Task: estimate the PBEsol ΔSCF on r2SCAN+rVV10 geometries result for a surface Co atom (bonded to 9 Co, and to N of the adsorbate; 0.1 Å above the adsorbate-free surface's top heavy atom) beside the adsorbed product of the step NH3 → NH2* + H* (NH3 dissociates at a bond to H) on pristine cobalt (0001) substrate (θ = 1.19 nm⁻²) (remark: its calibration, in a metal, may not carry over; the product may have lower forms; about the mean of a spin-split line).
Answer: Co 2p3/2 BE (vs. EF, one-point calibration to experiment) 778.33 eV

Task: estimate the RPBE ΔSCF on r2SCAN+rVV10 geometries result for a surface Co atom (bonded to 7 Si, and to Nb of the adsorbate; 0.6 Å below the adsorbate-free surface's top heavy atom; one of 3 alike) beside reacted NbCl5 (split into Cl3Nb (on Co and Si) and 2 × Cl (on Si)) on clean CoSi2(111) surface with Si–Co–Si trilayer termination (θ = 0.91 nm⁻²) (remark: its lab check passed, but had no case like this; its calibration, in a metal, may not carry over; other products may be lower).
Answer: Co 2p3/2 BE (vs. EF, one-point calibration to experiment) 778.45 eV